Computed values

## Si(111), with one H on each top Si atom, etch step (*Si)GeH2(OH) + H2O(g) → *SiH + GeH2(OH)2(g) (H2O breaking the last Ge-Si back bond), 1.15 nm² cell
r2SCAN+rVV10 results
remark: the reference surface relaxed to a lower form
new Si-H bond length in the product: 1.50 angstrom